{"compound": "HBr(ads) → Br(ads) + H(ads) on Mo(110) at 8.0 nm⁻² N precoverage", "system": "cell cross-section 1.12 nm^2", "method": "r2SCAN+rVV10//rev-vdW-DF2", "remark": "the same calculation in rev-vdW-DF2 missed its lab check on clean surfaces' barriers; the layer rearranges into a higher form than its reference, and a lower one may exist; the barrier may be far too high, as the top wasn't joined to the reactant; no saddle, as the path falls straight to the products", "energy of the proposed path's top above the adsorbed reactant [eV]": 0.47, "energy of the proposed path's top above the separately adsorbed products [eV]": 1.92}
{"compound": "reaction Ru(CH3C(O)CHC(CH2)O)(acac)(CO)2* → Ru(acac)(CO)2* + CH3C(O)CHC(CH2)O* on Ru(0001)", "system": "acac: acetylacetonate", "method": "r2SCAN+rVV10//rev-vdW-DF2", "remark": "the same calculation in rev-vdW-DF2 missed its lab check; no saddle, as the path falls straight to the products", "energy of the proposed path's top above the adsorbed reactant [eV]": 0.48}